Calculated properties

Calculations on InAlGa2O6 (R3) with DFT (PBE) yield an energy of mixing from InGa3O6 and InAl3O6 in the R3 structure of 1.121 meV/atom.